Computed values

product complex of the gas-phase ligand exchange MoOF4 + Al(N(CH3)2)3 → MoO(N(CH3)2)F3 + Al(N(CH3)2)2F, in the singlet electronic state by PW6B95-D3(BJ)//ωB97X-D3(BJ) (remark: not checked against measurements) => enthalpy change from the free reactants at 298 K -217.2 kJ/mol
wurtzite GaN (P63mc), Sn on Ga's site next to interstitial H, net spin 0 μB at charge +2 and 1 μB at charge +1, in a metastable form at charge +2 by DD-r²SCAN (remark: one charge is never the lowest (negative U); the pair isn't bound at some charges; one vibration describes it poorly; such values missed their lab check) => Huang–Rhys S of the final charge state +2 after a vertical transition at the geometry of charge state +1 33, effective phonon frequency ħΩ for charge state +2 in the +2/+1 configuration coordinate diagram 42 meV, effective phonon frequency ħΩ for charge state +1 in the +2/+1 configuration coordinate diagram 49 meV, emission FWHM at 0 K for hole capture in charge state +1 0.38 eV
TiSi2O6 in non-crystalline form, reaction Ti-O + NH3 → Ti-NH2 + H-O of one molecule with one Ti-O bond, at a representative 1.79 Å Ti–O bond, with the attacked Ti coordinated by 4 O, and the leaving O by 1 Si and 1 Ti at 129° to that bond by r²SCAN on r²SCAN+rVV10 geometries (remark: the same calculation in r2SCAN+rVV10 missed its lab check on reaction energies; a learned potential made the glass; other bonds change too; the search is unsure in glasses with a metal; the attacked bond doesn't fully break) => energy of the product minus that of the free molecule plus the empty glass 0.55 eV
pristine Co(0001), ordered monolayer of the alcohol C10H5F17O (R-OH → RO* + ½ H2, R = 1H,1H,2H,2H-perfluorodecyl), grafting density 3.81 molecules/nm², 2 per simulation cell by rev-vdW-DF2 (remark: this kind of calculation missed its lab check; such changes were mostly too negative) => work function shift ΔΦ on coating 0.29 eV
2H-MoSe2 (P63/mmc) with a substitutional Sb_Se density of 6.7×10²⁰ cm⁻³ (2.08% of the Se sublattice), layered crystal in bulk form, neutral dopant superlattice, r2SCAN+rVV10 cell parameters of the undoped host, SOC excluded by TASK on r²SCAN+rVV10 geometries (remark: not checked against measurements; the sampled k-points may miss some valleys) => VBM position above EF 0.240 eV, EC − EF 1.406 eV
H3PO4-induced splitting of the Si–N bond in a water-solvated silicon nitride cluster (Si(NH2)2(OH)-NHSiH3), etchant at 1 mol/L, no additional explicit waters, associative path by ωB97M-V/SMD//B3LYP-D4 (remark: this method missed its lab check; the vibrations don't confirm a saddle) => electronic energy ΔE of the second TS (transfer of H) measured from the separated reactants -109.4 kJ/mol
substitutional NO on the S site in freestanding single-layer 1T-HfS2 by r²SCAN+rVV10 (remark: such values missed their lab check) => transition level ε(0/-) measured from the VBM 0.32 eV, transition level ε(0/-) measured down from the CBM 1.31 eV, position of the 0/-1 defect transition level relative to E_vac -6.39 eV
indium gallium zinc oxide (InGaZnO4) (P2/m, no. 10), Ga vacancy next to Al incorporated on the Zn sublattice, ordered cations, spin moment of 1 μB in the -1 charge state and 0 μB in the -2 charge state by HSE06 (remark: one charge is never the lowest (negative U); the same atoms are lower as another defect; the carrier changes its orbital on the way; from an extrapolated curve; such barriers missed their lab check, and real ones can be far lower) => classical barrier for hole capture at charge state -2 (configuration-coordinate diagram) 0.06 eV
β-Si3N4 (0001) facet functionalized with NH2 at 6.0/nm² and NH at 6.0/nm², intact adsorbed dicobalt hexacarbonyl tert-butylacetylene, adsorbate coverage of 0.67 per nm² by r²SCAN on r²SCAN+rVV10 geometries => ΔE_vac relative to the adsorbate-free surface 0.31 eV
elementary step IrF6* → IrF5* + F* over Al/Ir-terminated IrAl(110) with 3.9 Al adatoms per nm², periodic surface cell of 1.02 square nanometres by optB88-vdW//rev-vdW-DF2 (remark: the same calculation in rev-vdW-DF2 missed its lab check on clean surfaces' barriers; only an estimate, as no saddle converged; the clean surface's value is doubtful; the top lies below the separated reactants or products) => ΔETS relative to the clean surface (gas-phase reference for both) -3.55 eV
indium monophosphide (InP), P vacancy next to N incorporated on the P sublattice, energetically preferred configuration in each charge state by DD-r²SCAN => lowest of the three principal elastic dipole components, charge +1, Fermi level pinned to the VBM (positive = lattice dilation) -20.0 eV, middle principal elastic dipole moment at charge +1, Fermi level at VBM (sign convention: positive expands the crystal) -13.7 eV, largest principal value of the elastic dipole tensor in charge state +1 with the Fermi level at the VBM (positive for lattice expansion) -9.3 eV
bare TiSi2 (001) substrate (C54 phase), C atom (bonded to 3 H and N; C-N 1.43 Å) of intact adsorbed W(NtBu)2(NMe2)2, adsorbate coverage of 0.64 per nm² by RPBE ΔSCF on r²SCAN+rVV10 geometries (remark: its lab check passed, but had no case like this; the thin slab distorts; the surface is metastable, as it has a lower form; partly dissociated, with a bond stretched by over 18%; a bond of the surface opens) => C 1s binding energy (referenced to the Fermi level, calibrated to one measured line) 285.52 eV